Computed values

1. bare Cu(111), reaction Si2Cl6 → Si(SiCl3)Cl2* + Cl* at a full inhibitor layer of butanethiol (bound by BuSH → C4H9S* + ½ H2; 6.1 per nm²), less one molecule per cell,, 1.48 nm² cell: r2SCAN+rVV10 Bader charge of the reacting Cu atom at the transition state 0.06 e, Bader charge of the reacting Si atom at the transition state 1.91 e, Bader charge of the reacting Cl atom at the transition state -0.71 e